First-principles data

crystal, system, method, remark, result
"TiN(111) covered by a complete O layer continuing the N sublattice, with H on one third of the O atoms", "reaction CoCp(CO)2 → Co(C5H5)(CO)* + CO (CoCp(CO)2 = dicarbonyl(cyclopentadienyl)cobalt), A = 0.93 nm² per cell", r2SCAN+rVV10, this method missed its lab check on barriers; a lower path may exist; a structure isn't fully relaxed, "barrier height measured from the adsorbed state 2.00 eV; transition-state level, with the zero of energy at the separated reactants 1.03 eV"
bare cubic-phase TaN(100) with a distortion, "reaction C2H3O2* → C2H3O* + O* at a full inhibitor layer of acetic acid (bound by AcOH → C2H3O2* + ½ H2; 5.2 per nm²), A = 1.54 nm² per cell", optB88-vdW//r2SCAN+rVV10, r2SCAN+rVV10 missed its lab check on layers' densities and losses; a structure isn't fully relaxed; the ideal slab's distortion is peculiar to this cell, activation energy Ea 2.02 eV
bare noncrystalline Al₂O₃, "reaction RuCp2 → Ru(C5H5)* + C5H5* (RuCp2 = bis(cyclopentadienyl)ruthenium), A = 1.11 nm² per cell", ωB97M-V//r2SCAN+rVV10, r2SCAN+rVV10 missed its lab check on barriers; a lower path may exist; includes a rearrangement of the surface; one patch of a glass that a learned potential made, barrier height measured from the adsorbed state 2.87 eV
bare noncrystalline HfO₂, "reaction Ru(tmm)(CO)3 → Ru(tmm)(CO)2* + CO (Ru(tmm)(CO)3 = tricarbonyl(trimethylenemethane)ruthenium), A = 1.19 nm² per cell", r2SCAN+rVV10, this method missed its lab check on barriers; one patch of a glass that a learned potential made; the adsorbed molecule has a nearly broken bond, barrier height measured from the adsorbed state 1.39 eV
"Si(100)-(2×1), with one H on each dimer atom, carrying the product of RuO4 → RuO3* + O* (with further changes of bonds, opening one of the surface's Si-Si bonds, with one of its O inserted into a bond of the surface)", "reaction RuO(μ-O)2* + H2 → RuH(OH)(μ-O)2*, A = 1.18 nm² per cell", rev-vdW-DF2//r2SCAN+rVV10, not checked against measurements; its electronic state is in doubt; the precursor's own reaction is doubtful; the reference surface relaxed to a lower form; the surface rearranged as it relaxed, "barrier height measured from the adsorbed state 0.22 eV; transition-state level, with the zero of energy at the separated reactants 0.15 eV; maximum activation energy from any minimum along the reaction path 1.20 eV"
α-cristobalite SiO2(101) with 4.9 NH2 per nm², "reaction Mo(CO)6 → MoC6O6(NH2)* (in which the surface's Si-N bond parts, with what it took from the surface in brackets), 1.63 nm² cell", r2SCAN+rVV10, "this method missed its lab check on barriers; the slab has a lower form; the surface is metastable, as it has a lower form", "barrier height measured from the adsorbed state 1.52 eV; transition-state level, with the zero of energy at the separated reactants 1.00 eV"
bare tungsten(110), "reaction Mo(NMe2)4 → Mo(NMe2)3* + NMe2* (Mo(NMe2)4 = tetrakis(dimethylamido)molybdenum) at a full inhibitor layer of aniline (bound by aniline → C6H6N* + ½ H2; 2.7 per nm²), less one molecule per cell,, A = 1.48 nm² per cell", optB88-vdW//r2SCAN+rVV10, not checked against measurements; a higher saddle may lie on the way; its electronic state is in doubt, barrier height measured from the adsorbed state 1.61 eV
hydroxylated m-ZrO₂(-111) surface (4.5 bridging OH/nm²), "reaction Ru(acac)2(CO)2 → Ru(acac)(CO)2* + acac* (Ru(acac)2(CO)2 = bis(acetylacetonato)dicarbonylruthenium), A = 1.33 nm² per cell", rev-vdW-DF2//r2SCAN+rVV10, r2SCAN+rVV10 missed its lab check on barriers; a higher saddle may lie on the way; crowded by its periodic images; includes a rearrangement of the surface; the adsorbed molecule has a nearly broken bond, barrier height measured from the adsorbed state 1.35 eV
"bare Pnma-NiSi(010) (b < a, c)", "reaction Ru(dmbd)(CO)3 → Ru(dmbd)(CO)2* + CO* (Ru(dmbd)(CO)3 = tricarbonyl(2,3-dimethylbutadiene)ruthenium), A = 1.13 nm² per cell", optB88-vdW//r2SCAN+rVV10, "r2SCAN+rVV10 missed its lab check on barriers; a lower, reacted state exists; includes a rearrangement of the surface; the slab has a lower form", barrier height measured from the adsorbed state 0.44 eV
"Si₀.₅Ge₀.₅(100) with OH on the Si end and H on the Ge end of each dimer, placed on alternate sides of the row", "reaction Ge-H* + RuO4 → Ge-(RuO4·H)*, A = 1.22 nm² per cell", HSE06-D3(BJ)//r2SCAN+rVV10, "r2SCAN+rVV10 missed its lab check on barriers; a lower, reacted state exists; an electron probably moves on adsorption; its electronic state is in doubt; one random arrangement of the alloy", barrier height measured from the adsorbed state 0.14 eV
clean TiC(100), "reaction Mo(CO)6 → Mo(CO)5* + CO*, A = 1.21 nm² per cell", r2SCAN+rVV10, this method missed its lab check on barriers; the saddle may be that of another motion, "barrier height measured from the adsorbed state 0.65 eV; transition-state level, with the zero of energy at the separated reactants -0.87 eV"
amorphous MoO₃ with 4.1 OH/nm² (model of the native oxide on Mo), "reaction C4H12NOSi* + H* → C4H13NOSi at a full inhibitor layer of bis(dimethylamino)dimethylsilane (bound by SiMe2(NMe2)2 + H* → SiC4H12N* + C2H7N; 2.0 per nm²), A = 1.46 nm² per cell", optB88-vdW//r2SCAN+rVV10, r2SCAN+rVV10 missed its lab check on layers' densities and losses; one patch of a glass that a learned potential made, activation energy Ea 1.60 eV; reaction energy to the separated products 2.20 eV